First-principles data

compound	case	method	remark	ΔE of dissociation at 0 K [eV]
gas-phase dissociation nHexNH2⁺ → NH2CH2CH2CH2CH2 + C2H5⁺	parent molecule: hexylamine	ωB97M-V//ωB97X-D3(BJ)	not checked against measurements	3.21
gas-phase dissociation SiMe2(iBu)⁺ → SiMe(iBu) + CH3⁺	-	ωB97M-V//ωB97X-D3(BJ)	not checked against measurements	6.52
gas-phase dissociation ClNO2⁺ (in loosely held pieces) → ClNO⁺ (as loosely held pieces) + O	-	ωB97M-V//ωB97X-D3(BJ)	not checked against measurements	2.68
H⁺ elimination from SnH2Br2⁺ in vacuum to yield SnHBr2	-	ωB97M-V//ωB97X-D3(BJ)	not checked against measurements	6.51
the gas-phase dissociation AlMe2⁻ → AlMe + CH3⁻	-	ωB97M-V//ωB97X-D3(BJ)	not checked against measurements	2.64
gas-phase dissociation MoH2Cl4⁺ (in loosely held pieces) → MoH2Cl3⁺ (rearranged) + Cl	-	ωB97M-V//ωB97X-D3(BJ)	not checked against measurements	2.95
gas-phase dissociation Hf(NMe2)3(NEtMe)⁻ → Hf(NMe2)3 + NEtMe⁻	-	ωB97M-V//ωB97X-D3(BJ)	not checked against measurements; the ion is at best metastable	2.88
gas-phase fragmentation Cd(OH)⁺ → OH⁺ + Cd	-	ωB97M-V//ωB97X-D3(BJ)	not checked against measurements	6.12